First-principles data

DFT (LDA) gives HgGeTe (#156) (remark: without LO-TO splitting) an ω<sub>max</sub>(Γ) of 153 cm^-1.